Calculations on rhombohedral GeSi13 (space group R3m, #160) with DFT (LDA) yield a formation energy of 0.01 eV atom⁻¹.